| compound | system | functional | remark | result |
|---|---|---|---|---|
| SiH2I2(ads) → SiHI2(ads) + H(ads) on Si-terminated IrSi(011), axes b < a < c, at an F precoverage of 5.1 nm⁻² | lateral cell area: 1.57 nm² | rev-vdW-DF2 | this method missed its lab check on clean surfaces' barriers; the saddle is mainly another motion than the bond's breaking | Ea,rev (from separately adsorbed products) 1.82 eV |
| N2O* decomposition to N2* and O* on the (110) face of molybdenum carrying 2.3 acetylacetonate groups per square nanometer | 1.75 nm² cell, acac: acetylacetonate | optB88-vdW//rev-vdW-DF2 | the same calculation in rev-vdW-DF2 missed its lab check on clean surfaces' barriers; the layer rearranges into a higher form than its reference, and a lower one may exist; the layer has a lower arrangement that the search missed | Ea,rev (from separately adsorbed products) 2.70 eV |
| the reaction Si2H6* → SiH3SiH2* + H* on Ru(10-15) precovered with 8.9 O per nm² | 1.35 nm² cell | r²SCAN+rVV10//rev-vdW-DF2 | the same calculation in rev-vdW-DF2 missed its lab check on clean surfaces' barriers; the layer rearranges into a higher form than its reference, and a lower one may exist; an adsorbate has partly split; an adsorbed state may be short-lived; the search may have missed a lower arrangement of the layer; the barrier may be too low, as DFT didn't follow the whole path | Ea,rev (from separately adsorbed products) 1.52 eV |
| Si2H6* dissociating to SiH3SiH2* + H* on Rh(111) at 2.5 Me-amd/nm² | 1.57 nm² cell, Me-amd: N,N'-dimethylacetamidinate | RPBE//rev-vdW-DF2 | an adsorbate has partly split; the saddle has no imaginary mode on a rigid slab; the saddle is mainly another motion than the bond's breaking; further bonds break past the saddle | Ea,rev (from separately adsorbed products) 3.31 eV |
| Si3H8* → SiH3SiHSiH3* + H* on CoSi2(111), Si-terminated, 1.3 iPr-amd nm⁻² precoverage | 1.49 nm² cell, iPr-amd: N,N'-diisopropylacetamidinate | rev-vdW-DF2 | this method missed its lab check on clean surfaces' barriers; an adsorbed state may be short-lived | Ea,rev (from separately adsorbed products) 1.53 eV |
| the reaction SiH3SiH2* → SiH3* + SiH2* on Si-terminated Mo3Si(110) precovered with 4.4 Cl per nm² | 1.35 nm² cell | RPBE//rev-vdW-DF2 | - | Ea,rev (from separately adsorbed products) 0.78 eV; transition-state energy relative to that on the clean surface, both referenced to the gas phase -0.09 eV |